First-principles data

When Ge in an interstitial position (Ge$_{i}$) in c-Si (charge +1, spin 1/2, about C3v symmetry, nucleus: Si with 4 Si at 2.35 to 2.38 Å, 5.09 Å from the atom with the most spin) is calculated with HSE06 (remark: this charge is never the stable one; probably depends on the cell's size; rough, as it's sensitive to the k-mesh; the isotropic part lacks core polarization), the weakest principal silicon-29 hyperfine coupling is -21.5 MHz, the intermediate-magnitude principal value of the ²⁹Si hyperfine tensor is -21.5 MHz and the largest-magnitude principal component of A(²⁹Si) is -31.8 MHz.